DFT results

formula, symmetry, system, functional, remark, resonant phonon-scattering frequency [THz]
4H-SiC, P63mc, "interstitial N, 4H polytype, neutral, 1 unpaired electron", PBEsol (partly with r2SCAN force constants) + T-matrix, "not checked against measurements; leaves out scattering by the defect's spin or reorientation; from a small supercell, whose images affect the defect strongly", 5.2